Calculated properties

Within r2SCAN meta-GGA, Cu2ZnO4 (Fd-3m) (temperature: 600 K) is found to have a Λ_median of heat-carrying phonons of 74 nm, a median phonon group velocity (heat-carrying modes) of 3.4 km/s and a median phonon scattering time for heat-carrying modes of 17 ps. Within r2SCAN meta-GGA, ε-Mn4N (temperature: 600 K) is found to have a Λ_median of heat-carrying phonons of 13 nm, a median phonon group velocity (heat-carrying modes) of 2.7 km/s and a median phonon scattering time for heat-carrying modes of 6.4 ps. Gd3ONSe2 (C2/m) (temperature: 600 K) was studied in r2SCAN meta-GGA, where its Λ_median of heat-carrying phonons equals 14 nm, its median phonon group velocity (heat-carrying modes) equals 2.1 km/s and its median phonon scattering time for heat-carrying modes equals 6.3 ps. Within r2SCAN meta-GGA, hexagonal tungsten bronze-type AlF3 (temperature: 300 K) is found to have a Λ_median of heat-carrying phonons of 9.7 nm, a median phonon group velocity (heat-carrying modes) of 3.3 km/s and a median phonon scattering time for heat-carrying modes of 3.7 ps. KLi6BiO6 (R-3m) (temperature: 300 K) was studied in r2SCAN meta-GGA, where its Λ_median of heat-carrying phonons equals 46 nm, its median phonon group velocity (heat-carrying modes) equals 3.1 km/s and its median phonon scattering time for heat-carrying modes equals 16 ps. Fe2PdO5 (C2/c) (at 600 K) was studied in r2SCAN+U, where its Λ_median of heat-carrying phonons equals 23 nm, its median phonon group velocity (heat-carrying modes) equals 3.4 km/s and its median phonon scattering time for heat-carrying modes equals 5.3 ps. Within r2SCAN+U, rhabdophane-type CePO4 (temperature: 300 K) is found to have a Λ_median of heat-carrying phonons of 29 nm, a median phonon group velocity (heat-carrying modes) of 2.9 km/s and a median phonon scattering time for heat-carrying modes of 8.4 ps. Within r2SCAN meta-GGA, Cu3MoS4 (P-43m) (temperature: 600 K) is found to have a Λ_median of heat-carrying phonons of 19 nm, a median phonon group velocity (heat-carrying modes) of 1.9 km/s and a median phonon scattering time for heat-carrying modes of 9.9 ps. Within r2SCAN meta-GGA, Ba2Y(BO3)2Cl (P21/m) (at 300 K) is found to have a Λ_median of heat-carrying phonons of 13 nm, a median phonon group velocity (heat-carrying modes) of 2.2 km/s and a median phonon scattering time for heat-carrying modes of 5.2 ps. Within r2SCAN meta-GGA, SrCaPb (Pnma) (temperature: 300 K) is found to have a Λ_median of heat-carrying phonons of 22 nm, a median phonon group velocity (heat-carrying modes) of 1.6 km/s and a median phonon scattering time for heat-carrying modes of 14 ps. alpha-Mg2V2O7 (temperature: 600 K) was studied in r2SCAN meta-GGA, where its Λ_median of heat-carrying phonons equals 21 nm, its median phonon group velocity (heat-carrying modes) equals 3.8 km/s and its median phonon scattering time for heat-carrying modes equals 4.4 ps. Within r2SCAN meta-GGA, La2PN (P2/c) (at 600 K) is found to have a Λ_median of heat-carrying phonons of 20 nm, a median phonon group velocity (heat-carrying modes) of 2.2 km/s and a median phonon scattering time for heat-carrying modes of 8.8 ps.